First-principles data

zircon (ZrSiO4), H_i-Al_Si associate, charge +1, spin 1/2, about C1 symmetry, nucleus: Al with 4 O at 1.68 to 1.81 Å, part of the defect, 1.81 Å from the atom with the most spin by DD-PBE0 on HSE06 geometries → ²⁷Al C_Q -19.0 MHz, spin density integrated over the atom's Voronoi cell -0.003 electrons
alpha-alumina, Mo_Al defect, charge -1, spin 1, about C3 symmetry, nucleus: Al with 6 O at 1.80 to 2.00 Å, 3.29 Å from the atom with the most spin, mean of 3 alike by PBEsol on HSE06 geometries → ²⁷Al C_Q -4.35 MHz, spin density integrated over the atom's Voronoi cell 0.005 electrons
AlN (aluminum nitride), Tc_Al defect, charge +1, spin 1/2, about Cs symmetry, nucleus: Al with 4 N at 1.86 to 1.92 Å, 3.14 Å from the atom with the most spin, mean of 2 alike by PBEsol on HSE06 geometries → ²⁷Al C_Q 5.20 MHz, spin density integrated over the atom's Voronoi cell 0.005 electrons